compound, symmetry, system, theory, formation energy of the unrelaxed defect [eV], net moment change [μB]
tetragonal Nb4O5, "P4_2/nmc, no. 137", "neutral Nb vacancy defect, Nb-rich", r²SCAN, 5.80, 1